Calculated properties

We ran DFT-r2SCAN on Ru at infinite dilution in Ta$_5$Au (space group Cmmm, orthorhombic) and found that its solution enthalpy ΔH$_{sol}$ of ruthenium is -1.38 eV, its solution energy of Ru referenced to its chemical potential at saturation is -0.10 eV and its relaxation volume of the Ru solute is -3.5 Å³.
We ran DFT-r2SCAN on a dilute Ru solute in Nb5B6 (space group Cmmm) and found that its solution enthalpy ΔH$_{sol}$ of ruthenium is 0.70 eV, its solution energy of Ru referenced to its chemical potential at saturation is 0.95 eV and its relaxation volume of the Ru solute is -3.7 Å³.
When Ru at infinite dilution in Hf$_5$ZrN$_6$ (space group C2/m, monoclinic) is calculated with DFT-r2SCAN, the solution enthalpy ΔH$_{sol}$ of ruthenium is 1.87 eV, the solution energy of Ru referenced to its chemical potential at saturation is 1.87 eV and the relaxation volume of the Ru solute is 3.0 Å³.